Calculated properties

r2SCAN predicts that a complex of B substituting for Mg and a vacant O site in rock-salt MgO (charge +1, Cs symmetry, atom: the defect's B, with 2 O and 3 Mg as neighbours) has a highest single-atom vibrational wavenumber with all other atoms frozen of 845 cm-1, an Einstein wavenumber along the intermediate principal axis (all other atoms fixed) of 758 cm-1 and an Einstein wavenumber along the softest principal axis (all other atoms fixed) of 501 cm-1.

PBEsol at r2SCAN's lattice gives a complex of Al substituting for Ge and Si substituting for Ge in rutile GeO2 [#136] (charge -1, C2v symmetry, atom: the defect's Si, with 6 O as neighbours) a highest single-atom vibrational wavenumber with all other atoms frozen of 566 cm-1.

PBEsol at r2SCAN's lattice gives F on C's site next to a vacancy of C in 4H-SiC [P63mc] (4H polytype, charge +2, C1 symmetry, atom: the defect's F, with 2 Si as neighbours) an ω_E (stiffest axis, all other atoms clamped, 96-site cell, 1 k-point) of 283 cm-1.

PBEsol at r2SCAN's lattice predicts that B substituting for Be in wurtzite BeO (charge +1, C3v symmetry, atom: the defect's B, with 4 O as neighbours) has a highest single-atom vibrational wavenumber with all other atoms frozen of 838 cm-1.

r2SCAN predicts that a complex of O substituting for N and O substituting for N in wurtzite AlN (charge -2, C1 symmetry, atom: the defect's O with the shorter distance to its nearest Al, with 3 Al as neighbours) has a highest single-atom vibrational wavenumber with all other atoms frozen of 794 cm-1, an Einstein wavenumber along the intermediate principal axis (all other atoms fixed) of 602 cm-1 and an Einstein wavenumber along the softest principal axis (all other atoms fixed) of 277 cm-1.

r2SCAN predicts that a complex of Be substituting for Ga and Cl substituting for O in β-Ga2O3 (charge +2, at a 4-fold site of Ga and a 3-fold site of O, C1 symmetry, atom: the defect's Cl, with 1 O, 1 Be and 1 Ga as neighbours) (remark: the ground state's spin is unsure) has a highest single-atom vibrational wavenumber with all other atoms frozen of 413 cm-1, an Einstein wavenumber along the intermediate principal axis (all other atoms fixed) of 290 cm-1 and an Einstein wavenumber along the softest principal axis (all other atoms fixed) of 226 cm-1.

r2SCAN gives a complex of Be substituting for Ga and Se substituting for As in ZB GaAs (charge 0, C3v symmetry, atom: the defect's Be, with 3 As and 1 Se as neighbours) a highest single-atom vibrational wavenumber with all other atoms frozen of 472 cm-1, an Einstein wavenumber along the intermediate principal axis (all other atoms fixed) of 472 cm-1 and an Einstein wavenumber along the softest principal axis (all other atoms fixed) of 357 cm-1.

r2SCAN gives a complex of Si substituting for La and H in an interstitial position in hexagonal La2O3 [#164] (charge -2, C1 symmetry, atom: the defect's H, with 5 La and 7 O as neighbours) (remark: the structure may be metastable in r2SCAN) a highest single-atom vibrational wavenumber with all other atoms frozen of 1083 cm-1, an Einstein wavenumber along the intermediate principal axis (all other atoms fixed) of 900 cm-1 and an Einstein wavenumber along the softest principal axis (all other atoms fixed) of 779 cm-1.

r2SCAN gives Si substituting for Y in cubic Y2O3 [#206] (charge +2, C1 but nearly C2 symmetry, atom: the defect's Si, with 4 O as neighbours) a highest single-atom vibrational wavenumber with all other atoms frozen of 591 cm-1, an Einstein wavenumber along the intermediate principal axis (all other atoms fixed) of 574 cm-1 and an Einstein wavenumber along the softest principal axis (all other atoms fixed) of 555 cm-1.

r2SCAN predicts that a complex of N substituting for O and N substituting for O in m-ZrO2 (charge +1, at a 3-fold site of O, C1 symmetry, atom: one of the defect's two N, with 1 N, 3 Zr and 3 O as neighbours) has a highest single-atom vibrational wavenumber with all other atoms frozen of 844 cm-1, an Einstein wavenumber along the intermediate principal axis (all other atoms fixed) of 536 cm-1 and an Einstein wavenumber along the softest principal axis (all other atoms fixed) of 444 cm-1.

HSE06 at r2SCAN's lattice predicts that a complex of C substituting for N and Mg substituting for B in c-BN (charge 0, C3v symmetry, atom: the defect's C, with 3 B and 1 Mg as neighbours) has a highest single-atom vibrational wavenumber with all other atoms frozen of 926 cm-1.

r2SCAN gives Si substituting for Hf in ordered Hf0.5Zr0.5O2 [#7] (polar orthorhombic phase, Hf and Zr in alternate (001) planes, charge -1, C1 symmetry, atom: the defect's Si, with 3 O as neighbours) a highest single-atom vibrational wavenumber with all other atoms frozen of 546 cm-1, an Einstein wavenumber along the intermediate principal axis (all other atoms fixed) of 499 cm-1 and an Einstein wavenumber along the softest principal axis (all other atoms fixed) of 423 cm-1.